According to r2SCAN on HSE06 geometries, Mg on Ga's site next to a vacancy of Ga in wurtzite GaN (P63mc) (charge -1, spin 3/2, about C1 symmetry, nucleus: Ga with 4 N at 1.93 to 1.95 Å, 5.15 Å from the atom with the most spin) has a ∫(ρ↑ − ρ↓) dV over the atom's Voronoi cell of -0.004 electrons. According to r2SCAN+rVV10, the etch step *PtCl2 + *Cl → PtCl3(g) (the Pt is an adatom, and takes Cl from the terrace) on Pt(111) with 5.6 Cl/nm² on the terrace (cell area 1.07 nm²) (remark: its electronic state is in doubt; the open-shell product is less sure) has a zero-point contribution to ΔE_rxn to the separated products of -0.04 eV. According to ωB97M(2)//PBE0-D3(BJ), the gas-phase reaction Ti(NMe2)4(NHMe2) → Ti(NMe2)4 + HNMe2 (remark: not checked against measurements; a ligand is only loosely held) has a BDE at 298 K of 21.1 kJ mol⁻¹. At the rev-vdW-DF2 on r2SCAN+rVV10 geometries level, isolated Ru atom on substrate-free 1T-HfS2 single layer with a cross-layer S vacancy pair on nearest-neighbour top and bottom sites (remark: not checked against measurements; leaving the opening costs more) shows a cross-layer diffusion barrier starting at the landing site of 1.34 eV. At the RPBE//PBE0-D3(BJ) level, the gas-phase reaction Al(CH2CHCH2)(C2H5)2 → AlH(CH2CHCH2)(C2H5) + C2H4 (remark: the same calculation in ωB97M-V missed its lab check on main-group barriers; a bond opens before this saddle, over an unknown barrier) shows a ΔH‡_298 (single step) of 117.7 kJ mol⁻¹. At the r2SCAN molecular dynamics level, the recoil ejection of SiF3 from the surface of H-covered Si(111) (one H on each first-layer Si) after incorporating 5.2 HF units per nm² of surface (COM kick to SiF3 along the outward normal, 1 Si-Si bond to slab, group's Si at depth 1.13 Å from topmost atom, A_cell = 1.15 nm², T = 0 K) (remark: not checked against measurements) shows an estimated asymptotic outward kinetic energy of SiF3(SiH2) for an initial recoil energy of 6.271 eV of 0.18 eV. At the r2SCAN+rVV10 level, antipolar orthorhombic (Pbca) Hf0.5Zr0.5O2 with uncompensated vacancies on 1.56% of the O sites (clamped to the polar phase's (001) plane at -2% biaxial strain, in its own lowest orientation, one quasi-random Hf16Zr16O63 cell) shows a volume per cation site of 33.30 Å^3 and a mean biaxial stress (tension positive) of 0.9 GPa. At the rev-vdW-DF2 level, the band of the bend of OH bonded to two Al and Hf (the higher in wavenumber of 2 such; 2 modes per cell) at the reacting site after the step O-HfCl3* + H2O → O-HfCl2(OH)* + HCl (earlier: HfCl4 binds at O-H and loses Cl as HCl) on hydroxylated α-Al2O3(0001), with 15.3 bridging OH per nm² (1.4 nm² cell) (remark: not checked against measurements; the product may have lower forms) shows an infrared intensity I_⊥ (per cell, field perpendicular to the surface plane) of 71 km/mol.